First-principles data

We ran r²SCAN on Au3AgZn2 intermetallic [P4/mmm, #123] (on the lattice of Au3AgCu2) (remark: without LO-TO splitting) and found that its highest-frequency Γ mode without LO–TO splitting is 184 cm⁻¹.
When ZrGeTe [P4/nmm, #129] is calculated with PBEsol, the bulk modulus B0 is 100 GPa.
We ran HSE06 on CaTi2Ga4 intermetallic [I4/mmm, #139] and found that its calculated band-gap energy is 0.00 eV.
We ran r²SCAN+rVV10 on Ta2In [I4/mmm] and found that its average volume per atom is 18.9 Å3/atom.
We ran PBEsol on Cd4Zn2Se2Te3S [P1, #1] (+1% biaxial strain in the (100) plane) and found that its strain energy per atom is 1.579 meV per atom and its mean in-plane stress (negative in compression) is 0.889 GPa.
We ran r²SCAN+D4 on barium metaphosphate [P-31m, #162] and found that its average electron effective mass is 0.64 m0.
When AgMgInS3 (silver magnesium indium sulfide) [Cm, #8] is calculated with r²SCAN, the average Mg-site bond length (4 nearest neighbors) is 2.448 Å.
When RbK3AuICl2 [Pm] is calculated with MACE-MPA-0 (machine-learned potential), the aggregate shear-wave velocity VS is 1.452 km/s and the θD from the mean sound velocity is 143.0 K.
We ran PET-MAD-S 1.6 (machine-learned potential) on BeZn3STe3 [R3m, #160] and found that its minimum optical phonon frequency ω_min at the Γ point (imaginary modes negative) is 66.20 cm⁻¹.
We ran HSE06 on CaReBr5Cl [P1] (remark: not the ground state) and found that its magnetic moment per atom is 0.38 μ_B/atom.
When bismuth oxyselenide [I4/mmm, #139] (at 5 GPa) is calculated with DD-r²SCANH, the calculated minimum direct energy gap is 2.283 eV.
We ran r²SCAN on infinite-layer SrCuO2 [P4/mmm, #123] (+2.25% uniaxial strain along [100], other dimensions held) and found that its minimum optical phonon frequency ω_min at the Γ point (imaginary modes negative) is 147.9 cm⁻¹.
When GaAl6Sb4As3 [R3m, #160] is calculated with SCAN+rVV10, the hole conductivity effective mass (directional harmonic mean) is 0.189 m0.
When AsOF [Pna2_1, #33] (+3% uniaxial strain along [001], other dimensions held) is calculated with HSE06+D3(BJ) (remark: without LO-TO splitting), the highest-frequency Γ mode without LO–TO splitting is 840 cm⁻¹.
We ran r²SCAN on NaLiSrSiO4 [I-4] (-2% biaxial strain in the (001) plane) and found that its calculated band-gap energy is 5.51 eV.
We ran r²SCAN on B3As2Sb [P3m1] and found that its θD from the mean sound velocity is 600.7 K.
When SrFe2S4 (strontium iron sulfide) [I4/m, #87] (on the lattice of BaFe2S4) is calculated with HSE06, the minimum optical phonon frequency ω_min at the Γ point (imaginary modes negative) is -60.95 cm⁻¹.
We ran PBEsol on Ta4N3 (tantalum nitride) [I4/mmm, #139] (+0.8% uniaxial strain along [001]) and found that its electronic DOS in a window of about ±0.2 eV centered on the Fermi energy is 0.327 states/eV per atom, its strain energy per atom is 1.420 meV per atom and its uniaxial stress (+ tensile, − compressive) is 4.760 GPa.
We ran PBEsol on Cu4LiI5 (copper lithium iodide) [R-3m, #166] and found that its E_f is -0.32 eV/atom.
We ran HSE06 on PbGe2S6 [Fdd2, #43] (remark: doubtful: the result may owe much to the strain of another method's geometry) and found that its calculated band-gap energy is 1.35 eV.
When WV2S2Se4 [Cm, #8] (on the lattice of WMo2S2Se4) is calculated with PBEsol+DMFT, the largest persistent d-electron local moment in the paramagnet is 0.546 μ_B, the instantaneous d-shell moment (maximum over sites) is 1.866 μ_B and the mass enhancement m*/m is 1.441.
When LaGa2 intermetallic [Fd-3m, #227] is calculated with HSE06, the electronic DOS in a window of about ±0.2 eV centered on the Fermi energy is 0.507 states/eV per atom.
When Mg2Mn2SiGe [Imma] is calculated with r²SCAN (remark: not the ground state), the E_f is -0.24 eV/atom.
We ran MACE-MPA-0 (machine-learned potential) on Fe9Sn2Si [Immm] and found that its average volume per atom is 12.9 Å3/atom.